Calculated properties

crystal, system, method, remark, ¹⁷⁷Hf Fermi contact hyperfine interaction [MHz], ¹⁷⁷Hf dipolar HFC A_dip (A∥ = A_iso + 2A_dip) [MHz]
monoclinic HfO2, "(Cu_i + S_O) complex, charge 0, spin 1/2, on the O site with 3 Hf at a mean 2.08 Å, about C1 symmetry, nucleus: Hf with 7 O at 2.08 to 2.25 Å and 1 Cu at 2.84 Å, 2.84 Å from the atom with the most spin", r2SCAN on HSE06 geometries, "hardly checked against measurements for such a metal; this charge is never the stable one; the orbital term is left out, and may be large; the isotropic part lacks core polarization", -10.7, 2.36